Computed values

H-terminated Si(001)-(2×1) under −1.5% in-plane strain, reaction SiCl2(g) + H* → SiHCl2* (insertion in a surface bond) at a surface Si atom, 2.29 nm² slab cell by r2SCAN+rVV10 (remark: not checked against measurements) → E_ads before reaction (negative = bound) -0.59 eV, reaction energy relative to the separated reactants -2.01 eV
Si₂Ge-back-bonded Ge dangling bond near the interface of SiO₂ with strain-free Si₀.₅Ge₀.₅(001), within Si₀.₅Ge₀.₅, 0.9 Å from interface no. 1 by TASK (remark: one site in one model; the same calculation in HSE06 failed its lab check on Si and SiC) → energy of the 0/-1 transition level relative to the valence-band edge of Si₀.₅Ge₀.₅ 0.15 eV
clean TiN(100) surface, reaction [C4H9S]* + RuCp2 → C5H5* + [C4H9S]Ru(C5H5) (RuCp2 = bis(cyclopentadienyl)ruthenium) at a full inhibitor layer of butanethiol (bound by BuSH → C4H9S* + ½ H2; 5.6 per nm²), less one molecule per cell,, supercell area 1.78 nm², p_gas = 10 Pa by transition-state theory on optB88-vdW//r2SCAN+rVV10 (remark: not checked against measurements; from a constrained structure, not a true saddle; the final products' energy is unknown; the reference layer relaxed to a lower form; with estimated vibrations) → log10 of the net rate per site in s⁻¹ at 150 °C, ignoring competing reactions -45.6, log10 of the net rate per site in s⁻¹ at 250 °C, ignoring competing reactions -36.8, log10 of the net rate per site in s⁻¹ at 350 °C, ignoring competing reactions -30.8
sinoite (Si₂N₂O), B_Si–Hᵢ, charge +1, spin 1/2, about C1 symmetry, nucleus: O with 2 Si at 1.61 to 1.64 Å, 2.77 Å from the atom with the most spin by r2SCAN on HSE06 geometries → eQV_zz/h at the ¹⁷O nucleus -5.23 MHz, spin density integrated over the atom's Voronoi cell 0.025 electrons
N + Mg system (two neutral atoms in free space), zero of energy at infinitely separated atoms, lowest electronic state obtained by scalar-relativistic CCSD(T) (remark: not checked against measurements) → pair interaction energy at an interatomic distance of 1.4 Å 4.193 eV, pair interaction energy at an interatomic distance of 1.5 Å 2.202 eV, pair interaction energy at an interatomic distance of 1.6 Å 1.006 eV, pair interaction energy at an interatomic distance of 1.8 Å -0.029 eV, pair interaction energy at an interatomic distance of 2 Å -0.441 eV
step in which adsorbed CH₃C(CH)OH and adsorbed O react to give adsorbed CH₃C(C)OH and adsorbed OH on Ru(0001) by r2SCAN+rVV10//rev-vdW-DF2 (remark: not checked against measurements) → ΔE of reaction with adsorbates at infinite separation 0.37 eV
Au single atom on pristine 1T-phase SnS₂ monolayer, free-standing, at its final position after adsorption by r2SCAN+rVV10 → net atomic charge of Au from Bader analysis 0.09 e, closest Au–S distance 2.29 Å, closest Au–Sn distance 2.67 Å
aminated monoclinic HfO₂ (001), bearing 3.8 bridging NH₂ per nm² and 3.8 bridging OH per nm², etch step *Hf + *NH2 + HI(g) → *Hf-I + NH3(g) (HI turning NH2 into NH3), lateral cell area of 1.06 nm² by ωB97M-V//r2SCAN+rVV10 (remark: not checked against measurements; a better way to the gas may need less; no saddle was found; the surface is metastable, as it has a lower form) → effective activation energy E_a,eff (largest uphill climb from any state to a later one, desorption included) 1.26 eV
Mo(NO) on Mo(110) by rev-vdW-DF2 (remark: a ligand is bound by another atom than usual; some starts fell apart, so it may be short-lived) → d_min(Mo_ads-Mo_surf) 2.35 Å, minimum bond length from adsorbed-species nitrogen to surface molybdenum 2.03 Å, minimum bond length from adsorbed-species oxygen to surface molybdenum 2.15 Å, molybdenum–oxygen bond length in the adsorbate 2.15 Å, nitrogen–oxygen bond length in the adsorbate 1.43 Å
TaHCp2 adsorbed on N-terminated ε-TaN(10-11) by optB88-vdW//rev-vdW-DF2 (remark: the same calculation in rev-vdW-DF2 missed its lab check; a pose with a barely broken bond is lower; some starts fell apart, so it may be short-lived) → formation energy relative to Ta(s), CH₄(g) and H₂(g) 7.87 eV
anatase TiO2 with 1 Si for Ti in 8 formula units, (101) film at 0% biaxial strain, space group P-42m by HSE06 on r2SCAN+rVV10 geometries (remark: not checked against measurements) → theoretical band gap 3.34 eV
an isolated pair of neutral Cr and As atoms, lowest electronic state found, head-on collision, by centre-of-mass energy by scalar-relativistic LDA (remark: not checked against measurements) → distance of closest approach r_0 at E = 1000 eV 0.540 Å, distance of closest approach r_0 at E = 3000 eV 0.3806 Å
shorted FeCAP made of (001)-oriented Pca21 Hf₀.₅Zr₀.₅O₂ and (100)-oriented, oxygen-terminated IrO₂ electrodes, 8 cation planes thick, ordered alloy, rutile IrO2 strained to fit the film, abrupt single-domain model, polarization counted from cubic fluorite by r2SCAN+rVV10 (remark: this method missed its lab check; includes any change in the interface's bonding) → ferroelectric modulation of the electron barrier height (polarisation away from minus towards the electrode) 1.76 eV, electron barrier for polarization away from the electrode minus that for polarization toward it, with the difference scaled to a thick film 3.55 eV, effective electrode screening length (λ_eff) 0.287 Å
gamma-TiCu (No. 129) by LAK (remark: not checked against measurements) → product of bulk resistivity and electron mean free path for current along a, with constant mean free path 10.1 ×10⁻¹⁶ Ω m², resistivity–mean free path product for transport along c, constant-λ approximation 19.8 ×10⁻¹⁶ Ω m², directionally averaged resistivity–mean free path product, constant-λ approximation 12.0 ×10⁻¹⁶ Ω m²
amorphous InGaZnO₄, O atom (bonded to 2 In and 2 Zn; 3.97 Å from the defect) at interstitial H (charge +1; as a hydroxyl; nearest metals Zn at 2.3 Å, Zn at 2.3 Å, Zn at 2.5 Å, In at 2.6 Å and Ga at 2.9 Å) by HSE06 on r2SCAN geometries (remark: such values missed their lab check; a learned potential made the glass) → C_Q (e²qQ/h) of ¹⁷O 3.17 MHz
amorphous Al₂O₃/amorphous SiO₂ heterostructure, Al atom (bonded to 1 H at 1.62 Å and 3 O at 1.73 to 1.82 Å; bonded to the added H; 4.6 Å into the amorphous Al2O3 from the interface) at interstitial H (charge -1; 5.4 Å into the amorphous Al2O3 from the interface) in a stack by hybrid DFT (HSE06) (remark: one small model of the interface; includes a wider rearrangement of the stack; atoms move off their sites) → net charge on Al from ground-state IAO population analysis 1.23 e
gaseous TaBr4I by ωB97X-D3(BJ) → total dipole moment 0.40 D
reaction of Si(OH)₃(OAl(OH)₂(H₂O)) with H₂O in water to yield Si(OH)₄ and Al(OH)₃(H₂O), 1 molar in pure water, molecules treated as undissociated, explicit solvent omitted by ωB97M-V/SMD//B3LYP-D4 (remark: checked against only a few measurements) → ΔG at 25 °C 16.0 kJ/mol, electronic reaction energy 41.8 kJ/mol
hydrogen-passivated (2×1) reconstruction of the silicon (001) surface, outside the reaction site, reaction Cl* + H* → HCl(g) (recombinative desorption) at neighbouring atoms of two dimers in one row (Si-Cl and Ge-H), 2.36 nm² slab cell by RPBE//r2SCAN+rVV10 (remark: not checked against measurements) → ΔE_rxn (separated products) 2.40 eV, E_rxn, adsorbed final state, no desorption 2.32 eV, desorption energy of the volatile product 0.07 eV
D019 Al3Y(0001) roughened by 0.5 monolayer of its own atoms on random lattice sites, averaged over 2 configurations, surface cell area 137 Å² by LAK + Boltzmann transport (remark: the same calculation in r2SCAN missed its lab check on pure metals) → surface diffuseness 1 − p (0 = fully specular) 0.687, slope of film resistivity versus inverse thickness per surface, thick-film limit 39.39 μΩ cm nm
Ge–H oxidation reaction between the germanium model cluster Ge(GeH₃)F₂-H and H₂O₂ in water, 1 M etchant, +3 explicit H2O, multi-step oxidation by PBE0-D3(BJ)/SMD//B3LYP-D4 (remark: this method missed its lab check; the change with temperature is unreliable; ωB97M-V's barriers for Ge and SiGe are far above those from measured etch rates) → lg(k/s⁻¹) per bond from Eyring theory at 80 °C and c(etchant) = 1 mol/L -6.2
disordered RuO₂ on Ru(0001) with an OH density of 3.8 nm⁻² (ruthenium native-oxide model), reaction Ru(tmm)(CO)3 → Ru(tmm)(CO)2* + CO (Ru(tmm)(CO)3 = tricarbonyl(trimethylenemethane)ruthenium) at a full inhibitor layer of acetic acid (bound by AcOH + OH* → C2H3O2* + H2O; 3.8 per nm²), lateral cell area: 1.57 nm² by rev-vdW-DF2//r2SCAN+rVV10 (remark: not checked against measurements; from a constrained structure, not a true saddle; its electronic state is in doubt; one patch of a glass that a learned potential made; the true top may be higher) → ΔE‡ relative to the separated reactants 1.15 eV, activation barrier relative to the adsorbed state 1.88 eV, inhibitor-induced shift in transition-state energy (inhibited minus uninhibited surface, each at its best site) 0.56 eV
the reaction Si2H6* → 2 SiH3* on Si-terminated C54-TiSi2(111) precovered with 3.7 N(CH3)2 per nm², 1.36 nm² cell by harmonic transition-state theory on optB88-vdW//rev-vdW-DF2 (remark: the same calculation in rev-vdW-DF2 missed its lab check on clean surfaces' barriers; the layer rearranges into a higher form than its reference, and a lower one may exist) → log10 of the reverse rate coefficient in s⁻¹ per surface site at 300 °C, for unit coverages of the reacting species 6.2, log10 γ (reaction probability per gas-phase collision with the surface, no blocking by the layer, 300 °C) -8.5
a-Al₂O₃, reaction Al-O + CH3OH → Al-OCH3 + H-O of one molecule with one Al-O bond, transition structure for attack on a 2.08 Å bond picked for a low-energy TS, target Al 5-fold coordinated by O, leaving O 3-fold by Al at 88° and 125° to the bond by r2SCAN+rVV10 (remark: a learned potential made the glass; other bonds change too; the attacked bond doesn't fully break; a higher saddle may lie on the way) → q_Bader(attacked Al) 2.51 e, partial charge (Bader) on the leaving O -1.57 e, Bader charge on the O atom of the molecule -1.36 e, q_Bader(transferred H) 0.61 e